We ran r²SCAN+D3(BJ) on a (0 1 0)-oriented surface of ordered NbAs1.5P0.5 (Cm, No. 8) (film thickness 6.7 Å) and found that its surface energy is 2.02 J m-2.

When ordered TiCl1.5I1.5 (Pm, No. 6) is calculated with r2SCAN meta-GGA, the maximum spin magnetic moment on a single atom is 0.004 μ_B.

We ran HSE06@PBE on Zn_Cd^0 in Cd2ZnTe3 (I-4m2, No. 119) (30-atom supercell) and found that its calculated maximum bandgap in the neighbourhood of the Fermi energy is 1.663 eV and its calculated gap between the highest occupied and lowest unoccupied levels is 1.663 eV.

When Mg_Si (site 1 of 7) in ordered Sn0.125Si0.875 (P3m1, No. 156) (substituted fraction x = 1/28) is calculated with r2SCAN meta-GGA, the electronic DOS in a window of about ±0.4 eV centered on the Fermi energy is 0.147 states/eV per atom.

We ran PET-MAD-S 1.6 (machine-learned potential) on a (10-10)-oriented surface of Au2CuSn3 (P-3m1, No. 164) (film thickness 3.7 Å) and found that its surface energy is 0.62 J m-2.

When Hf3WAl2C2 (P3m1) is calculated with DFT-LDA, the electronic DOS in a window of about ±0.4 eV centered on the Fermi energy is 0.353 states/eV per atom.

When a thin (11-20)-oriented layer of ordered GaP0.5Sb0.5 (approximately 8 Å thick) is calculated with DFT (PBE), the length of lattice vector a is 6.836 Å, the lattice parameter b is 7.156 Å, the mean nearest-neighbor separation is 2.435 Å and the thickness excluding van der Waals radii is 7.254 Å.

When a (10-10) film of CV2 (about 10 Å thick, with Nb for the outermost V) is calculated with DFT (PBE), the magnetic moment per atom is 0.00 μB per atom.

When wurtzite GaN (P63mc) is calculated with HSE06@PBE, the calculated maximum bandgap in the neighbourhood of the Fermi energy is 2.936 eV and the calculated gap between the highest occupied and lowest unoccupied levels is 2.936 eV. In experiments on it, the band gap is 3.36 eV (bulk).

We ran RPBE on a thin (111)-oriented layer of Zr (zirconium) (≈10 Å thick, Zr → Ta substitution at the outermost Zr sites) and found that its vacuum work function is 4.47 eV.

When a (10-10)-oriented surface of MgScPtSi (P63mc, No. 186) (film thickness 7.5 Å) is calculated with DFT (PBEsol), the vacuum work function is 3.34 eV.

We ran r²SCAN+rVV10 on a two-dimensional (2D) nanosheet of GeBi2Te4 (R3m, No. 160) (2-layer slab) (remark: doubtful) and found that its electron affinity is 4.22 eV.